Computed values

CoPt2Cu [P4/mmm] / r²SCAN / aggregate compressional wave velocity V<sub>P</sub> 4.624 km s⁻¹ / polycrystalline transverse sound velocity 2.367 km s⁻¹ / Debye temperature derived from elastic moduli 332.1 K
Fe<sub>2</sub>Ir<sub>2</sub>Co<sub>2</sub>GaSi [P-4m2] / PBEsol / aggregate compressional wave velocity V<sub>P</sub> 5.288 km s⁻¹ / polycrystalline transverse sound velocity 2.520 km s⁻¹ / Debye temperature derived from elastic moduli 366.7 K
Mn<sub>2</sub>SbBi [R-3m] / r²SCAN / aggregate compressional wave velocity V<sub>P</sub> 3.482 km s⁻¹ / polycrystalline transverse sound velocity 1.800 km s⁻¹ / Debye temperature derived from elastic moduli 209.4 K
YTaN<sub>2</sub>O [Ima2] / PBEsol / aggregate compressional wave velocity V<sub>P</sub> 6.574 km s⁻¹ / polycrystalline transverse sound velocity 3.548 km s⁻¹ / Debye temperature derived from elastic moduli 511.7 K
Sn<sub>2</sub>GeSi<sub>5</sub> [Imm2] / PET-MAD-S 1.6 (machine-learned potential) / aggregate compressional wave velocity V<sub>P</sub> 5.532 km s⁻¹ / polycrystalline transverse sound velocity 3.117 km s⁻¹ / Debye temperature derived from elastic moduli 358.1 K
Fe<sub>3</sub>CoPtNi<sub>7</sub> [Pmmm] / PBEsol / aggregate compressional wave velocity V<sub>P</sub> 6.027 km s⁻¹ / polycrystalline transverse sound velocity 3.297 km s⁻¹ / Debye temperature derived from elastic moduli 491.1 K
strontium boride (SrB<sub>6</sub>) [Pm-3m] / optB88-vdW / aggregate compressional wave velocity V<sub>P</sub> 9.304 km s⁻¹ / polycrystalline transverse sound velocity 5.712 km s⁻¹ / Debye temperature derived from elastic moduli 856.5 K; vs experiment: Debye temperature = 889 K
La<sub>4</sub>Bi<sub>3</sub>Te [P2/c] / PBEsol / aggregate compressional wave velocity V<sub>P</sub> 3.458 km s⁻¹ / polycrystalline transverse sound velocity 1.927 km s⁻¹ / Debye temperature derived from elastic moduli 196.0 K